First-principles data

r2SCAN gives HfNi4Ga (F-43m) a theoretical band gap of 0.0 eV. r2SCAN gives Y2CrNiSi2C (Cm, no. 8) a magnetisation of 0.15 T and a spin polarisation at Fermi level of -1 %. r2SCAN+U predicts that RbBaUBr6 (P-31c) has a sizes of spin moments (with spin-orbit coupling, U) of 2.68 μB and a net spin moment (with spin-orbit coupling) of 2.90 μB per formula unit. r2SCAN shifted to the HSE06 gap gives CuSeO3 (P21/c) a refractive index at 589 nm (along b) of 1.95, a refractive index at 589 nm (at 17° from a) of 2.03 and a refractive index at 589 nm (at 54° from c) of 2.05. HSE06 gives Th2S3-type titanium sesquioxide a theoretical band gap of 1.4 eV. Measurements on Ti2O3 (corundum, R-3c) find a band gap of 0.1 eV (approximate, low-temperature insulating phase). r2SCAN predicts that Mg8PdCu2 (C2/m) has an absorption of a small sphere in water (400 to 700 nm) of 12 μm²/μm³ and an absorption of a small sphere in water (700 to 1350 nm) of 3.0 μm²/μm³. r2SCAN+rVV10 gives Ag3Te2 (P-421m, no. 113) a reflectance (450 nm) of 27 %, a reflectance (550 nm) of 22 %, a reflectance (633 nm) of 18 % and a reflectance (650 nm) of 19 %. r2SCAN gives Hg2GeF8 (C2/m) a formation energy of -2.1 eV/atom. r2SCAN gives Cs2Si(OH)6 (R-3, no. 148) a nearest neighbours (H–O) of 0.96 Å, a nearest neighbours (Si–O) of 1.81 Å and a nearest neighbours (Cs–O) of 3.03 Å. r2SCAN predicts that ordered NiGe0.5Si0.5 (P21/m, no. 11) has a mean Bader basin volume (Ni) of 12.0 Å³, a mean Bader basin volume (Ge) of 14.3 Å³ and a mean Bader basin volume (Si) of 12.1 Å³. r2SCAN predicts that K6PbF8 (R-3, no. 148) has an energy above hull of 53 meV/atom, a cohesive energy of 3.80 eV/atom, a density of 3.51 g/cm³ and a formation energy with spin-orbit coupling of -2.781 eV/atom. r2SCAN+rVV10 gives Nb3SeBr7 (P3m1, no. 156) an electrons per atom (filled shells, Nb 4d) of 4.0, a band centre from the valence band top (filled shells, Nb 4d) of -2.47 eV, an electrons per atom (filled shells, Se 4p) of 4.2, a band centre from the valence band top (filled shells, Se 4p) of -2.75 eV, an electrons per atom (filled shells, Br 4p) of 5.2 and a band centre from the valence band top (filled shells, Br 4p) of -3.56 eV.